Calculated properties

scalar-relativistic MP2 predicts that an isolated pair of neutral Re and Tl atoms (lowest electronic state found, relative to the separate atoms) (remark: not checked against measurements; lacks spin-orbit coupling, which matters here) has a pair interaction energy at an interatomic distance of 2 Å of 5.109 eV and a pair interaction energy at an interatomic distance of 2.4 Å of 0.444 eV.